Calculated properties

With DFT-r2SCAN, we obtain for Fe substituting for Ni in CoNiCu2 in P-6m2 (1 in 9) (remark: doubtful) a total magnetic moment per cell of 22.18 Bohr magnetons. Calculations on the Ag_Au defect in LaAuZn₂Ge in No. 107 (site fraction 1/5) with DFT-r2SCAN yield a substitution energy of 0.92 eV. With PET-OMAD-S (machine-learned potential), we obtain for MoIr₅ in No. 12 a mean atomic volume of 14.2 A^3/atom. With r²SCAN+D3(BJ)-ATM, we obtain for a (110) slab of ordered TiIn₀.₈Ga₀.₂ in No. 123 (thickness t = 6.2 Å) a surface energy of 1.63 J m-2. With DFT-HSE06, we obtain for the neutral Va_Zr defect in cubic zirconium trialuminide (supercell size: 32 atoms) a D(E) averaged from about 0.4 eV below to about 0.4 eV above EF of 0.280 states/eV per atom. Calculations on Ni₄CuSn in No. 12 with DFT-r2SCAN yield a unit-cell edge length a of 8.100 Å, a unit-cell parameter b of 3.601 Å, a c of 5.236 Å, a theoretical density of 9.557 g/cm^3, a nearest-neighbor distance averaged over all atoms of 2.501 Å and a lattice angle β of the conventional cell of 108.4 °. Calculations on WReSe₄ in No. 59 with r²SCAN+D3(BJ) yield a D(E) averaged from about 0.4 eV below to about 0.4 eV above EF of 0.367 states/eV per atom. With DFT (LDA), we obtain for a (111) slab of antifluorite potassium hexabromoiridate (thickness t = 5.9 Å) (remark: doubtful: it includes the strain energy of another functional's geometry) a surface energy of 0.16 J m-2. Calculations on the (101) surface of VMo2B2 in P4/mbm (9.6 Å film) with DFT-HSE06 yield a D(E) averaged from about 0.2 eV below to about 0.2 eV above EF of 0.380 states/eV per atom. Calculations on the neutral Va_P defect (site 6 of 6) in In₇AlP₆As₂ in No. 160 (supercell size: 48 atoms) with DFT-PBEsol yield a computed occupied-unoccupied gap of 0.000 eV. With DFT-r2SCAN, we obtain for the neutral Va_F defect (6-fold site) in Rb₂PdF₅ in No. 123 (32-atom supercell, referenced to the pure elements) an energy of formation of 2.69 eV. With DFT-r2SCAN, we obtain for a (100) slab of YPdAs in No. 62 (thickness t = 3.5 Å) (remark: doubtful: the gap is so narrow that the bands may be crossed or inverted) a computed energy gap of 0.14 eV. With DFT-r2SCAN, we obtain for a (110) slab of TiRu₂Al in No. 123 (thickness t = 4.3 Å) a surface energy of 2.61 J m-2. With DFT-r2SCAN, we obtain for Cs substituting for Ba (next to 12 Ag and 6 Au) in Ba2Au5Ag5 in Pmmm (12.5% Cs) a unit-cell edge length a of 4.573 Å, a unit-cell parameter b of 5.777 Å, a c of 10.25 Å, an average distance from the impurity site to the 18 nearest atoms of 3.644 Å and an atomic volume change ΔΩ/Ω0 of 0.556 %. With HSE06+D3(BJ), we obtain for the Cl_Se defect (site 3 of 6) in In₅Ga₃Te₂Se₆ in No. 1 (site fraction 1/12) a computed largest gap near EF of 1.114 eV and a computed occupied-unoccupied gap of 0.000 eV. With DFT-HSE06, we obtain for a neutral Pt vacancy (4-fold site) in Ca2RhPt3Si4 in P-4m2 (40-atom cell) a D(E) averaged from about 0.4 eV below to about 0.4 eV above EF of 0.320 states/eV per atom. Calculations on the In_Ga defect in Ir₂ZnGa in No. 225 (site fraction 1/8) with SevenNet-l3i5 (machine-learned potential) yield a substitution energy of 1.03 eV. Calculations on a (11-20) slab of SrAl in No. 166 (thickness t = 4.5 Å) with DFT-r2SCAN yield a D(E) averaged from about 0.2 eV below to about 0.2 eV above EF of 1.036 states/eV per atom. Calculations on a (100) slab of Ag₂Al in No. 12 (thickness t = 4.9 Å) with DFT-PBEsol yield a work function φ of 4.49 eV. Calculations on WAs4 in C2/c with DFT-r2SCAN yield a mean atomic volume of 19.8 A^3/atom. Calculations on the Ag_Cu defect (site 1 of 2) in SrCu₃O₄ in No. 65 (site fraction 1/12) with DFT-PBEsol yield a unit-cell edge length a of 5.467 Å, a unit-cell parameter b of 10.94 Å, a c of 3.555 Å, an average distance from the impurity site to the 4 nearest atoms of 2.202 Å and an atomic volume change ΔΩ/Ω0 of 1.091 %. Calculations on scandium orthoaluminate in No. 11 with DFT-HSE06 yield a shortest interatomic distance d_min of 1.753 Å. With DFT-HSE06, we obtain for diiron carbide in No. 57 a net magnetization of 1.49 Bohr magnetons per atom. When Fe2C (χ, C2/c) is measured, the saturation moment per atom is 1.17 μB. With DFT-PBEsol, we obtain for SrAg2Zn in R-3m a Debye temperature from elastic constants of 207.9 K.